Calculations on the reaction GeH4(g) → GeH3* + H* (dissociative adsorption) at neighbouring atoms of two dimers in one row (bare Si and bare Si) on unpassivated, adsorbate-free Si(001) surface, 2×1 (2.36 nm² cell) with r2SCAN+rVV10 yield a Ge-Si distance at the transition state (a bond that the reaction forms) of 2.61 Å, a H-Si distance at the transition state (a bond that the reaction forms) of 1.83 Å, a Ge-H distance at the transition state (a bond that the reaction breaks) of 1.77 Å and a lower bound on the transition state's imaginary frequency of 443 cm-1.